Ni₃PdAu₃In₂ (space group Cm) was studied in MACE-MPA-0 (machine-learned potential), where its bulk modulus equals 128 GPa.

Within rigid-ion Morse (force field), Mg₃MnO₄ (space group I4/mmm) (remark: not the ground state) is found to have a bulk modulus of 157 GPa.

β-LaYbS₃ was studied in PBEsol, where its bulk modulus equals 82 GPa.

CsKLiAlH₆ (space group F-43m) was studied in PBEsol, where its bulk modulus equals 30 GPa.

Within PET-OMat-S (machine-learned potential), Fe₄Te₃SeS₄ (space group Cm) is found to have a bulk modulus of 102 GPa.

Within HSE06+D3, Na2TeI6 (space group R-3) is found to have a bulk modulus of 8 GPa.

Within EAM (force field), TiMo₂Al (space group F-43m) is found to have a bulk modulus of 137 GPa.

Within SevenNet-l3i5 (machine-learned potential), Ca₂RhF₈ (space group C2/m) is found to have a bulk modulus of 61 GPa.